rev-vdW-DF2 predicts that the elementary step NH₃* + iPr-amd* → NH₂* + HiPr-amd* over Cu(111) (HiPr-amd: N,N'-diisopropylacetamidine, iPr-amd: N,N'-diisopropylacetamidinate) has a N-H bond length in the transition state (breaking bond) of 1.51 Å, a nitrogen-hydrogen distance in the activated complex (bond being formed) of 1.15 Å, a magnitude of the TS imaginary frequency with the slab atoms held fixed of 203 cm⁻¹, a net QTAIM charge on the adsorbate in the transition state of -0.41 e and a ZPE correction to the forward barrier of -0.09 eV.